| formula | space group | case | theory | result |
|---|---|---|---|---|
| MgZn7Se8 | No. 216 | B_i, an ordered alloy | r²SCAN | QTAIM charge of the B atom with the defect in the +1 charge state 0.47 e; QTAIM charge of the B atom with the defect in the 0 charge state 0.23 e; QTAIM charge of the B atom with the defect in the -1 charge state 0.09 e |
| Al4Sb3As | No. 215 | B_Sb, an ordered alloy | r2SCAN+rVV10 | QTAIM charge of the B atom with the defect in the -1 charge state -2.67 e; QTAIM charge of the B atom with the defect in the -2 charge state -2.93 e |